Calculated properties

According to r²SCAN+rVV10, SiHMe3 adsorbed on hydroxylated monoclinic HfO2(001), with 7.6 bridging OH per nm² (adsorbed as the whole molecule, 0.95 per square nanometre) has a net Bader charge of the adsorbate of 0.04 e and a vacuum level shift ΔE_vac due to adsorption of -0.44 eV.
According to r²SCAN+rVV10, ZrCp(NMe2)3 adsorbed on hydroxylated wurtzite ZnO(0001), with 5.6 bridging OH per nm² (adsorbed as the whole molecule, 0.92 per square nanometre) (remark: partly dissociated, with a bond stretched by over 18%; the slab has an unscreened polarization field; a bond of the surface opens) has a net Bader charge of the adsorbate of 0.05 e and a vacuum level shift ΔE_vac due to adsorption of 1.60 eV.